r2SCAN run on amorphous InGaZnO4 of low density (4.75 g/cm³), In atom (bonded to 5 O at 2.03 to 2.23 Å), defect-free, quenched sample 2 (remark: such values missed their lab check, which had only other elements; a learned potential made the glass) finished: ¹¹⁵In quadrupole coupling C_Q (eQV_zz/h) = 411 MHz, EFG asymmetry parameter η = 0.36